We ran r²SCAN on an O atom (bonded to 2 In, 1 Ga and 1 Zn; 3.04 Å from the defect) at an O vacancy holding two H (charge 0; as two H on metals; the missing O was bonded to 2 Ga and 1 Zn; nearest metals Ga at 1.7 Å, Ga at 1.9 Å, Zn at 2.0 Å, Zn at 3.8 Å and In at 3.9 Å) in amorphous InGaZnO4 (remark: not checked against measurements; a learned potential made the glass; with the core hole its sign may differ) and found that its initial-state O 1s core-level binding energy shift relative to the O average in the defect-free film is 0.35 eV and its initial-state oxygen 1s core-electron binding energy minus that of the same atom without the defect is 0.11 eV.